Simulation summary

compound  space group  case  method  remark  result
TiN(001)/amorphous HfO2/TiN(001)  -  Ti atom (bonded to 5 N at 2.03 to 2.12 Å; 2.2 Å from the defect's centre; 2.1 Å into the electrode from the electrode's outer plane) at an N vacancy (4.2 Å into the electrode from the electrode's outer plane) in a stack  LAK ΔSCF on r2SCAN geometries  atoms' shifts narrowly missed their lab check; one small model of the interface; the stack has a lower, rebuilt form  Ti 2p core-level shift relative to the same atom in the defect-free structure -0.25 eV
anatase titanium dioxide  I41/amd  vanadium substituting for titanium, charge +1, atom: Ti with 6 O at 1.91 to 2.09 Å, 3.0 Å from the defect  HSE06 ΔSCF on r2SCAN geometries  such values missed their lab check, which had only other elements  Ti 2p core-level shift relative to the perfect crystal 0.10 eV